* KInCl<sub>3</sub> in No. 146, biaxial ε<sub>∥</sub> = +0.5%, (0001) plane: PBEsol volume 30.9 Å³ per atom
* CaGeAs<sub>2</sub>O<sub>8</sub> in No. 12: N12-SX theoretical band gap 4.95 eV
* AlB<sub>5</sub>P<sub>5</sub>As in No. 6, [010] axis strained uniaxially by +1%: r²SCAN (remark: without LO-TO splitting) highest zone-center phonon frequency 762 cm⁻¹
* Sr<sub>4</sub>SSe<sub>3</sub> in No. 123: BLYP lowest optical phonon at the zone centre (negative if imaginary) 50.57 cm⁻¹
* SnCuS<sub>2</sub> in No. 53: MS-PBEl formation energy 0.05 eV per atom
* AlTiTa in P4/nmm, on the lattice of MgTiTa: r²SCAN theoretical band gap 0.00 eV
* Na<sub>3</sub>Pd in No. 139: vdW-DF-C09 theoretical band gap 0.00 eV
* KLi<sub>2</sub>F<sub>3</sub> in No. 71, (010)-plane biaxial strain: +1.6%, cell clamped out of plane: rSCAN theoretical smallest direct gap 7.796 eV